Computed values

At the GGA-PBEsol level, monoclinic MgHg3SSe2Te [Cm] (+2.4% (100) biaxial strain, out-of-plane dimension fixed) shows a min. optical phonon freq. at Γ (imag. as negative) of 26.08 cm-1.
At the r²SCAN+rVV10 level, trigonal HfSSe [P-3m1] shows a min. optical phonon freq. at Γ (imag. as negative) of 21.75 cm-1.
According to PET-OMat-S+D3(BJ) (machine-learned potential), tetragonal NaBeAs [P4/nmm] has a min. optical phonon freq. at Γ (imag. as negative) of 104.1 cm-1, a direction-averaged lattice contribution to the thermal conductivity at 300 K of 9.798 W m⁻¹ K⁻¹, a 300 K lattice thermal conductivity (LTC) transverse to the c axis of 12.46 W m⁻¹ K⁻¹, a phonon thermal conductivity along the c-axis at 300 K of 4.472 W m⁻¹ K⁻¹ and a mean phonon thermal conductivity κph at 300 K, excluding phonon-isotope scattering of 9.798 W m⁻¹ K⁻¹.
According to GGA-PBEsol, YZnSn2 [P4/nmm] (-1% biaxial strain in the (001) plane) has a min. optical phonon freq. at Γ (imag. as negative) of 58.43 cm-1.